Computed values

| compound | system | functional | remark | maximum cross-section σ_max of the 1st of 4 O K-edge absorption peaks [Mb] | O K-edge absorption cross section at the 2nd of 4 peaks [Mb] | O K-edge NEXAFS cross section at the 3rd of 4 maxima [Mb] | peak absorption cross section σ_peak at the oxygen K edge (4th peak out of 4) [Mb] |
|---|---|---|---|---|---|---|---|
| Ga2O3 with an amorphous structure | O atom (neighbours Ga at 1.87 Å (which has 3 O), Ga at 1.87 Å (4 O), Ga at 1.94 Å (5 O); 2.42 Å from the defect) at an O vacancy (charge 0; the missing O was bonded to 3 Ga; nearest metals Ga at 1.3 Å, Ga at 1.7 Å, Ga at 3.0 Å, Ga at 3.2 Å and Ga at 3.3 Å), broadening of 1 eV, energy axis shifted so the ZnO peak matches experiment | r2SCAN with a full core hole | not checked against measurements; a learned potential made the glass; includes a lasting rearrangement of the glass | 1.06 | 0.80 | 0.81 | 0.49 |
| amorphous In-Ga-Zn oxide (In:Ga:Zn = 1:1:2) | O atom (neighbours Zn at 1.88 Å (which has 4 O), In at 2.13 Å (5 O), In at 2.26 Å (6 O), In at 2.48 Å (6 O)), defect-free, quenched sample 2, 1 eV broadening, energy scale calibrated to ZnO's measured peak | r2SCAN with half a core hole | not checked against measurements; a learned potential made the glass | 0.94 | 0.87 | 0.74 | 0.47 |